Computed values

r²SCAN+rVV10 gives amorphous Si72Al28 oxynitride with 51% N (remark: a learned potential made the glass; this method failed its lab check; its conductivities tend to be low) an Allen–Feldman κ at 600 K of 1.58 W/m-K.
r²SCAN+rVV10 predicts that amorphous Ge42P8Se31Te19 (remark: a learned potential made the glass; this method failed its lab check; its conductivities tend to be low) has an Allen–Feldman κ at 100 K of 0.154 W/m-K, an Allen–Feldman κ at 150 K of 0.163 W/m-K, an Allen–Feldman κ at 200 K of 0.167 W/m-K, an Allen–Feldman κ at 250 K of 0.169 W/m-K, an Allen–Feldman κ at 400 K of 0.171 W/m-K and an Allen–Feldman κ at 500 K of 0.172 W/m-K.
r²SCAN+rVV10 gives amorphous Ta79Ga21 oxide (remark: a learned potential made the glass; this method failed its lab check; its conductivities tend to be low) an Allen–Feldman κ at 100 K of 0.350 W/m-K, an Allen–Feldman κ at 150 K of 0.467 W/m-K, an Allen–Feldman κ at 200 K of 0.553 W/m-K, an Allen–Feldman κ at 250 K of 0.617 W/m-K, an Allen–Feldman κ at 400 K of 0.728 W/m-K and an Allen–Feldman κ at 500 K of 0.766 W/m-K.
r²SCAN+rVV10 gives amorphous Si64C20H8N8 at 2.580 g/cm³ (remark: a learned potential made the glass; this method failed its lab check; its conductivities tend to be low) an Allen–Feldman κ at 600 K of 0.944 W/m-K.
r²SCAN+rVV10 gives amorphous AsSbSe (atomic ratio As:Sb:Se = 15:19:66) (remark: a learned potential made the glass; this method failed its lab check; its conductivities tend to be low) an Allen–Feldman κ at 100 K of 0.143 W/m-K, an Allen–Feldman κ at 150 K of 0.151 W/m-K, an Allen–Feldman κ at 200 K of 0.154 W/m-K, an Allen–Feldman κ at 250 K of 0.155 W/m-K, an Allen–Feldman κ at 400 K of 0.157 W/m-K and an Allen–Feldman κ at 500 K of 0.157 W/m-K.
r²SCAN+rVV10 predicts that amorphous Si–Al–O–N (26.9 at.% Si, 11.5 at.% Al, 42.5 at.% O and 19.1 at.% N) (remark: a learned potential made the glass; this method failed its lab check; its conductivities tend to be low) has an Allen–Feldman κ at 600 K of 1.44 W/m-K.
r²SCAN+rVV10 predicts that amorphous Hf19.5Sc16.6O63.9 (remark: a learned potential made the glass; this method failed its lab check; its conductivities tend to be low) has an Allen–Feldman κ at 100 K of 0.411 W/m-K, an Allen–Feldman κ at 150 K of 0.596 W/m-K, an Allen–Feldman κ at 200 K of 0.734 W/m-K, an Allen–Feldman κ at 250 K of 0.832 W/m-K, an Allen–Feldman κ at 400 K of 0.986 W/m-K and an Allen–Feldman κ at 500 K of 1.03 W/m-K.
r²SCAN+rVV10 gives amorphous As37Ge24Se39 (remark: a learned potential made the glass; this method failed its lab check; its conductivities tend to be low) an Allen–Feldman κ at 600 K of 0.171 W/m-K.
r²SCAN+rVV10 predicts that amorphous La15.9Ga13.7Nb7.4O63 (remark: a learned potential made the glass; this method failed its lab check; its conductivities tend to be low) has an Allen–Feldman κ at 100 K of 0.399 W/m-K, an Allen–Feldman κ at 150 K of 0.523 W/m-K, an Allen–Feldman κ at 200 K of 0.608 W/m-K, an Allen–Feldman κ at 250 K of 0.667 W/m-K, an Allen–Feldman κ at 400 K of 0.760 W/m-K and an Allen–Feldman κ at 500 K of 0.788 W/m-K.
r²SCAN+rVV10 predicts that amorphous BC:H (28 at.% B, 65 at.% C and 7 at.% H, ρ = 3.063 g/cm³) (remark: a learned potential made the glass; the glass is under strong stress; this method failed its lab check; its conductivities tend to be low) has an Allen–Feldman κ at 600 K of 3.16 W/m-K.
r²SCAN+rVV10 predicts that amorphous SnSe (atomic ratio Sn:Se = 13:87) (remark: a learned potential made the glass; this method failed its lab check; its conductivities tend to be low) has an Allen–Feldman κ at 600 K of 0.130 W/m-K.
r²SCAN+rVV10 predicts that amorphous Si:H (52 at.% Si and 48 at.% H, ρ = 2.115 g/cm³) (remark: a learned potential made the glass; this method failed its lab check; its conductivities tend to be low) has an Allen–Feldman κ at 100 K of 0.348 W/m-K, an Allen–Feldman κ at 150 K of 0.440 W/m-K, an Allen–Feldman κ at 200 K of 0.504 W/m-K, an Allen–Feldman κ at 250 K of 0.550 W/m-K, an Allen–Feldman κ at 400 K of 0.625 W/m-K and an Allen–Feldman κ at 500 K of 0.648 W/m-K.
r²SCAN+rVV10 predicts that amorphous SiAsTeSe (atomic ratio Si:As:Te:Se = 8:48:18:26) (remark: a learned potential made the glass; this method failed its lab check; its conductivities tend to be low) has an Allen–Feldman κ at 100 K of 0.121 W/m-K, an Allen–Feldman κ at 150 K of 0.127 W/m-K, an Allen–Feldman κ at 200 K of 0.129 W/m-K, an Allen–Feldman κ at 250 K of 0.131 W/m-K, an Allen–Feldman κ at 400 K of 0.132 W/m-K and an Allen–Feldman κ at 500 K of 0.132 W/m-K.
r²SCAN+rVV10 gives amorphous Sn26.4Ga8.3O65.3 (remark: a learned potential made the glass; this method failed its lab check; its conductivities tend to be low) an Allen–Feldman κ at 100 K of 0.441 W/m-K, an Allen–Feldman κ at 150 K of 0.596 W/m-K, an Allen–Feldman κ at 200 K of 0.705 W/m-K, an Allen–Feldman κ at 250 K of 0.783 W/m-K, an Allen–Feldman κ at 400 K of 0.905 W/m-K and an Allen–Feldman κ at 500 K of 0.943 W/m-K.
r²SCAN+rVV10 gives amorphous Hf74Y15Si11 oxynitride with 20% N (remark: a learned potential made the glass; this method failed its lab check; its conductivities tend to be low) an Allen–Feldman κ at 100 K of 0.393 W/m-K, an Allen–Feldman κ at 150 K of 0.532 W/m-K, an Allen–Feldman κ at 200 K of 0.636 W/m-K, an Allen–Feldman κ at 250 K of 0.712 W/m-K, an Allen–Feldman κ at 400 K of 0.836 W/m-K and an Allen–Feldman κ at 500 K of 0.874 W/m-K.
r²SCAN+rVV10 gives amorphous Si20.3Zr13O66.7 (remark: a learned potential made the glass; this method failed its lab check; its conductivities tend to be low) an Allen–Feldman κ at 600 K of 0.889 W/m-K.
r²SCAN+rVV10 gives amorphous Zr17.2Ta9.7Nb2.2Ti2.2O68.7 (remark: a learned potential made the glass; this method failed its lab check; its conductivities tend to be low) an Allen–Feldman κ at 100 K of 0.429 W/m-K, an Allen–Feldman κ at 150 K of 0.603 W/m-K, an Allen–Feldman κ at 200 K of 0.731 W/m-K, an Allen–Feldman κ at 250 K of 0.824 W/m-K, an Allen–Feldman κ at 400 K of 0.977 W/m-K and an Allen–Feldman κ at 500 K of 1.03 W/m-K.
r²SCAN+rVV10 gives amorphous Al15.9Si15.2P4.2O64.7 (remark: a learned potential made the glass; this method failed its lab check; its conductivities tend to be low) an Allen–Feldman κ at 600 K of 1.16 W/m-K.
r²SCAN+rVV10 predicts that amorphous C55H35Si10 at 2.283 g/cm³ (remark: a learned potential made the glass; the glass is under strong stress; this method failed its lab check; its conductivities tend to be low) has an Allen–Feldman κ at 100 K of 0.386 W/m-K, an Allen–Feldman κ at 150 K of 0.613 W/m-K, an Allen–Feldman κ at 200 K of 0.798 W/m-K, an Allen–Feldman κ at 250 K of 0.944 W/m-K, an Allen–Feldman κ at 400 K of 1.22 W/m-K and an Allen–Feldman κ at 500 K of 1.33 W/m-K.
r²SCAN+rVV10 predicts that amorphous AsTeS (atomic ratio As:Te:S = 5:58:37) (remark: a learned potential made the glass; this method failed its lab check; its conductivities tend to be low) has an Allen–Feldman κ at 600 K of 0.144 W/m-K.
r²SCAN+rVV10 gives amorphous SnAsTe (atomic ratio Sn:As:Te = 11:14:75) (remark: a learned potential made the glass; this method failed its lab check; its conductivities tend to be low) an Allen–Feldman κ at 600 K of 0.144 W/m-K.
r²SCAN+rVV10 gives amorphous Si20.4B9.1Ge3.6Li3.3O63.5 (remark: a learned potential made the glass; this method failed its lab check; its conductivities tend to be low) an Allen–Feldman κ at 100 K of 0.409 W/m-K, an Allen–Feldman κ at 150 K of 0.548 W/m-K, an Allen–Feldman κ at 200 K of 0.642 W/m-K, an Allen–Feldman κ at 250 K of 0.710 W/m-K, an Allen–Feldman κ at 400 K of 0.835 W/m-K and an Allen–Feldman κ at 500 K of 0.883 W/m-K.
r²SCAN+rVV10 gives amorphous Si–Zr–Al–O–N (26.8 at.% Si, 8.9 at.% Zr, 4.9 at.% Al, 20.2 at.% O and 39.2 at.% N) (remark: a learned potential made the glass; this method failed its lab check; its conductivities tend to be low) an Allen–Feldman κ at 600 K of 1.26 W/m-K.
r²SCAN+rVV10 gives amorphous InGeSe (atomic ratio In:Ge:Se = 16:46:38) (remark: a learned potential made the glass; this method failed its lab check; its conductivities tend to be low) an Allen–Feldman κ at 600 K of 0.239 W/m-K.
r²SCAN+rVV10 predicts that amorphous Ti29.7Si3.7O66.7 (remark: a learned potential made the glass; this method failed its lab check; its conductivities tend to be low) has an Allen–Feldman κ at 600 K of 1.32 W/m-K.
r²SCAN+rVV10 gives amorphous B16.6Si11.2Zr8.3O63.9 (remark: a learned potential made the glass; this method failed its lab check; its conductivities tend to be low) an Allen–Feldman κ at 600 K of 0.776 W/m-K.
r²SCAN+rVV10 predicts that amorphous Al29.1Mg13.7O57.3 (remark: a learned potential made the glass; this method failed its lab check; its conductivities tend to be low) has an Allen–Feldman κ at 600 K of 1.82 W/m-K.
r²SCAN+rVV10 gives amorphous Si91Ba9 oxide (remark: a learned potential made the glass; this method failed its lab check; its conductivities tend to be low) an Allen–Feldman κ at 100 K of 0.414 W/m-K, an Allen–Feldman κ at 150 K of 0.575 W/m-K, an Allen–Feldman κ at 200 K of 0.689 W/m-K, an Allen–Feldman κ at 250 K of 0.772 W/m-K, an Allen–Feldman κ at 400 K of 0.923 W/m-K and an Allen–Feldman κ at 500 K of 0.978 W/m-K.
r²SCAN+rVV10 predicts that amorphous Hf50Al28Si22 oxide (remark: a learned potential made the glass; this method failed its lab check; its conductivities tend to be low) has an Allen–Feldman κ at 600 K of 0.891 W/m-K.
r²SCAN+rVV10 gives amorphous Y70Al11Zr10Hf9 oxynitride with 12% N (remark: a learned potential made the glass; this method failed its lab check; its conductivities tend to be low) an Allen–Feldman κ at 100 K of 0.466 W/m-K, an Allen–Feldman κ at 150 K of 0.636 W/m-K, an Allen–Feldman κ at 200 K of 0.753 W/m-K, an Allen–Feldman κ at 250 K of 0.831 W/m-K, an Allen–Feldman κ at 400 K of 0.950 W/m-K and an Allen–Feldman κ at 500 K of 0.985 W/m-K.
r²SCAN+rVV10 gives amorphous Si26.5Ca10.3O63.2 (remark: a learned potential made the glass; this method failed its lab check; its conductivities tend to be low) an Allen–Feldman κ at 100 K of 0.434 W/m-K, an Allen–Feldman κ at 150 K of 0.588 W/m-K, an Allen–Feldman κ at 200 K of 0.691 W/m-K, an Allen–Feldman κ at 250 K of 0.763 W/m-K, an Allen–Feldman κ at 400 K of 0.892 W/m-K and an Allen–Feldman κ at 500 K of 0.938 W/m-K.
r²SCAN+rVV10 gives amorphous Zr20.8Al15.1O64.2 (remark: a learned potential made the glass; this method failed its lab check; its conductivities tend to be low) an Allen–Feldman κ at 600 K of 1.26 W/m-K.